Computed values

## Al2 O6 Sb1 (P4₂/mnm)
r2SCAN meta-GGA results
average phonon frequency ⟨ω⟩: 424 cm-1
first-moment Debye temperature: 813 K
widest gap in the phonon density of states: 36 cm-1
ZPVE: 78.8 meV per atom
specific heat cv at 298 K: 0.582 J/g·K

## Mg1 Nd1 Si2 (I4₁/amd)
r2SCAN meta-GGA results
average vibrational frequency of the neodymium atoms: 104 cm-1
average vibrational frequency of the magnesium atoms: 228 cm-1
average vibrational frequency of the silicon atoms: 271 cm-1

## Ir1 Mg2 O8 Rh1 (Cmmm)
r2SCAN meta-GGA results
average vibrational frequency of the magnesium atoms: 314 cm-1
average vibrational frequency of the rhodium atoms: 260 cm-1
average vibrational frequency of the iridium atoms: 206 cm-1
average vibrational frequency of the oxygen atoms: 467 cm-1

## Mg4 Mn1 Se5 (I4̄)
r2SCAN+rVV10 results
average vibrational frequency of the magnesium atoms: 250 cm-1
average vibrational frequency of the manganese atoms: 163 cm-1
average vibrational frequency of the selenium atoms: 137 cm-1

## Cu2 Yb1 (Imma)
r2SCAN meta-GGA results
average vibrational frequency of the ytterbium atoms: 86 cm-1
average vibrational frequency of the copper atoms: 136 cm-1

## Cu2HgSnS4 (I-42m)
r2SCAN meta-GGA results
average phonon frequency ⟨ω⟩: 178 cm-1
first-moment Debye temperature: 342 K
widest gap in the phonon density of states: 75 cm-1
ZPVE: 33.1 meV per atom
specific heat cv at 298 K: 0.321 J/g·K

## Mn1 O4 Sn1 (Cmmm)
r2SCAN+U results
average vibrational frequency of the manganese atoms: 329 cm-1
average vibrational frequency of the tin atoms: 214 cm-1
average vibrational frequency of the oxygen atoms: 475 cm-1

## As2 K2 V1 (Ibam)
r2SCAN+rVV10 results
average vibrational frequency of the potassium atoms: 110 cm-1
average vibrational frequency of the vanadium atoms: 244 cm-1
average vibrational frequency of the arsenic atoms: 134 cm-1